When fluorite-type platinum dialuminide (-1.2% uniaxial strain along [111]) is calculated with SevenNet-l3i5 (machine-learned potential), the lowest optical phonon at the zone centre (negative if imaginary) is 194.3 cm⁻¹.